At the r²SCAN level, Ac1 Sb1 Te1 [P4/nmm, No. 129] (element: Sb) shows an isomer shift range δ_max − δ_min over the ¹²¹Sb sites of 0.00 mm/s and a ¹²¹Sb Mössbauer quadrupole coupling of 23.02 mm/s.
At the r²SCAN level, Rh2 Sb1 [Pnma, No. 62] (element: Sb) shows an isomer shift range δ_max − δ_min over the ¹²¹Sb sites of 0.00 mm/s and a ¹²¹Sb Mössbauer quadrupole coupling of 4.61 mm/s.
According to r²SCAN, SbPSO7 [P1] (element: Sb) has an isomer shift range δ_max − δ_min over the ¹²¹Sb sites of 0.00 mm/s and a ¹²¹Sb Mössbauer quadrupole coupling of 13.19 mm/s.